Calculated properties

Within HSE06, Zn on Si's site next to a vacancy of Si in diamond cubic Si (Fd-3m) (charge -1, spin 1/2, about Cs symmetry, nucleus: Si with 4 Si at 2.35 to 2.36 Å, 3.98 Å from the atom with the most spin, mean of 2 alike) (remark: the isotropic part lacks core polarization) is found to have a ²⁹Si A-tensor principal component of least magnitude of -9.60 MHz, a ²⁹Si principal hyperfine coupling constant (intermediate in magnitude) of -9.91 MHz and a largest-magnitude principal component of A(²⁹Si) of -18.4 MHz. Si on the C site neighboring a vacancy on the C sublattice in 4H-SiC (4H polytype, charge -1, spin 1/2, on the quasi-cubic site of C and the quasi-cubic site of C, about C1 symmetry, nucleus: Si with 3 C at 1.90 to 1.96 Å, 2.89 Å from the atom with the most spin) was studied in HSE06 (remark: the isotropic part lacks core polarization), where its ²⁹Si A-tensor principal component of least magnitude equals -276 MHz, its ²⁹Si principal hyperfine coupling constant (intermediate in magnitude) equals -284 MHz and its largest-magnitude principal component of A(²⁹Si) equals -346 MHz.